DFT results

Crystal  Symmetry  System  Method  Remark  Result
orthorhombic PbHg2ZnTe4  Pmm2, #25  -  DFT (PBEsol)  -  a-axis length 4.527 Å; cell parameter along the b axis 9.724 Å; unit-cell parameter c 6.381 Å; density 7.000 g/cm³; mean nearest-neighbour distance 2.756 Å; d_min(Hg–first shell) 2.806 Å
trigonal Ge2SbAsTe5  P3m1, #156  (0001)-plane biaxial strain: -0.8%  HSE06@PBE  doubtful: the step to a band edge, which was taken from another method's bands, may not hold here  calculated band gap 0.3 eV
YPbPTe  P4/mmm  -  HSE06 hybrid DFT  doubtful: the step to a band edge, which was taken from another method's bands, may not hold here  calculated band gap 0.4 eV
CoRhAl2  P4/mmm  -  DFT (PBEsol)  -  total magnetic moment per atom 0.1 Bohr magnetons per atom